TaVS4 [P2_12_12, orthorhombic] by PBEsol+DMFT -> computed VBM–CBM gap 0.00 eV
Al3AgMn2 [P4/mmm, tetragonal] by PBEsol+DMFT -> computed VBM–CBM gap 0.00 eV
SnCoMn2 [F-43m, cubic], at a pressure of 20 GPa by DFT-LDA -> computed VBM–CBM gap 0.00 eV
PtSSe [P3m1, trigonal] by DFT-LDA -> computed VBM–CBM gap 0.00 eV
Zn2SSe [Cm, monoclinic], +0.5% [100] uniaxial strain by HSE06@PBE -> computed VBM–CBM gap 2.69 eV
C18H10S2 [P2_1/c, monoclinic] by DD-PBE0 -> computed VBM–CBM gap 3.77 eV
Pd3CoGe2 [P3m1, trigonal], using the CoNi3Ge2 cell parameters by DFT (PBEsol) -> computed VBM–CBM gap 0.00 eV
KBa2O6Br [Fm-3m] by r2SCAN+D3(BJ) -> computed VBM–CBM gap 2.18 eV
Sc4Co2PdZn [R-3m], spins ferromagnetic by vdW-DF2 -> computed VBM–CBM gap 0.00 eV
KRbP6 [P4/mcc, tetragonal] by MS2 -> computed VBM–CBM gap 1.36 eV
C7H3ClN2O2 [P-1, triclinic], at a pressure of 4.5 GPa by HSE06+D3(BJ) -> computed VBM–CBM gap 3.40 eV
ZnLiKO2 [C2/m, monoclinic], +3.6% [001] uniaxial strain by PBEsol+D3(BJ) -> computed VBM–CBM gap 2.25 eV
PN2F5 [Immm, orthorhombic] by r2SCAN+D3(BJ) -> computed VBM–CBM gap 7.55 eV
BaCaSnO4 [Cmc21], on the lattice of BaSrSnO4 by evGW0@r2SCAN -> computed VBM–CBM gap 4.48 eV
LiO2 [Fm-3m] by hybrid DFT (HSE06) -> computed VBM–CBM gap 0.00 eV
Cu7Co2 [P-31m, trigonal], using the Co2Pt7 cell parameters by DFT (PBEsol) -> computed VBM–CBM gap 0.00 eV
Ni2MnCo3Fe2 [Cmmm, orthorhombic] by HISS (remark: not the ground state) -> computed VBM–CBM gap 0.00 eV
La2Ag4Al3Si [P-4m2] by hybrid DFT (HSE06) -> computed VBM–CBM gap 0.00 eV
lanthanum orthoferrite (LaFeO3) [Imma, orthorhombic] by ωB97X -> computed VBM–CBM gap 8.52 eV
Fe6C3N2 [R-3m, rhombohedral], at a pressure of 6 GPa by DFT-LDA -> computed VBM–CBM gap 0.00 eV
Sn2NiCu3Ag2 [Pm, monoclinic] by DFT (PBEsol) -> computed VBM–CBM gap 0.00 eV
Rb2UO4 [I4/mmm] by HISS+SOC -> computed VBM–CBM gap 3.97 eV
Rh3Te4 [C2/m, monoclinic] by hybrid DFT (HSE06) -> computed VBM–CBM gap 0.00 eV; vs experiment: band gap = 0 eV (Cr3S4 type, metallic, no gap)
Zn4Fe3Mn2 [P-3m1, trigonal], at a pressure of 12 GPa by hybrid DFT (HSE06) -> computed VBM–CBM gap 0.00 eV
cesium vanadium trichloride (CsVCl3) [P6_3/mmc, hexagonal] by hybrid DFT (HSE06) (remark: doubtful: the run may have ended in a false, metastable or unconverged electronic or spin state) -> computed VBM–CBM gap 0.00 eV
AlAuSc [P-62c, hexagonal], -0.8% (10-10) biaxial strain by hybrid DFT (HSE06) -> computed VBM–CBM gap 0.00 eV
Ta2PdO6 [P-42_1m, tetragonal] by DFT (PBEsol) -> computed VBM–CBM gap 0.00 eV
GaZnAg6 [P4/mmm, tetragonal] by LDA (VWN) -> computed VBM–CBM gap 0.00 eV
In2Co2Ir2ZrHf [P-4m2, tetragonal], -2.4% biaxial strain in (001), no Poisson relaxation by PBEsol+DMFT -> computed VBM–CBM gap 0.00 eV
Cu2SrGeSb2 [P-3m1, trigonal], -1% (0001) biaxial strain by vdW-DF-C09 -> computed VBM–CBM gap 0.00 eV
Co2TaSi2 [I4/mmm], +2.4% biaxial strain in the (100) plane by DFT (r2SCAN) -> computed VBM–CBM gap 0.00 eV
CHP5O3 [Cc, monoclinic] by HSE06+D3 -> computed VBM–CBM gap 1.57 eV